Formula & Case & Functional & Remark & Result \\
\hline
amorphous In-Ga-Zn-O (In:Ga:Zn = 1:1:2) & H atom (of a hydroxyl; nearest O at 0.984 and 1.81 Å; its O has Zn at 1.93 Å (which has 4 O), Zn at 2.05 Å (5 O), Zn at 2.06 Å (4 O)) at interstitial H (charge +1; as a hydroxyl; nearest metals Zn at 2.3 Å, Zn at 2.6 Å, Zn at 2.6 Å, In at 2.7 Å and In at 2.8 Å) & LAK on r2SCAN geometries & such values missed their lab check, which had only other elements; a learned potential made the glass & quadrupole coupling C_Q of ²H 0.232 MHz; field-gradient asymmetry η 0.02 \\
aqueous [Hf(NH3)(OH)2(H2O)5]²⁺ & dodecahedral, singlet & B3LYP-D4/C-PCM with 12 explicit outer waters & - & mean bond length from Hf to ammonia 2.373 Å; mean bond length from Hf to hydroxide 2.072 Å; mean bond length from Hf to water 2.304 Å; number of hydrogen bonds donated to the outer waters 11; number of hydrogen bonds accepted from the outer waters 3 \\